Simulation summary

Q: What does r²SCAN give for the (100) Mg₂PN₃ surface (P4₂/mnm, tetragonal)?
A: The ionization potential is 4.91 eV.

Task: estimate the r²SCAN result for the (100) SnMgRb₂O₄ surface (I4̄, tetragonal).
Answer: ionization potential 4.16 eV

Q: What does r²SCAN give for the (120) surface of CsTaO3 (Pbcm)?
A: The ionization potential is 6.51 eV.

Task: estimate the r²SCAN result for the (100) NbAg₈P₇N₁₆ surface (C2, monoclinic).
Answer: ionization potential 5.22 eV

Q: What does r²SCAN give for the (001) Pd₃Tl₂S₄ surface (Fmmm, orthorhombic)?
A: The ionization potential is 4.96 eV.

Q: What does r²SCAN give for the (110) surface of NaSn2I5 (Cmcm)?
A: The ionization potential is 5.86 eV.

Q: What does r²SCAN give for the (110) Nb₃N₅ surface (Cmcm, orthorhombic)?
A: The ionization potential is 5.78 eV.

Task: estimate the r²SCAN result for the (101̄) Ga₂Y₄O₉ surface (P2₁/c, monoclinic).
Answer: ionization potential 6.05 eV